Calculated properties

Task: estimate the r2SCAN result for an O atom (bonded to 2 Ga and 1 Zn; 3.49 Å from the defect) at an O vacancy (charge +2; the missing O was bonded to 1 In, 1 Ga and 1 Zn; nearest metals In at 2.6 Å, Zn at 2.9 Å and Zn at 3.4 Å) in amorphous InGaZnO4 of low density (5.24 g/cm³) (remark: such values missed their lab check; a learned potential made the glass; includes a lasting rearrangement of the glass).
Answer: ¹⁷O quadrupole coupling constant (C_Q) 5.91 MHz and electric-field-gradient (EFG) asymmetry η 0.14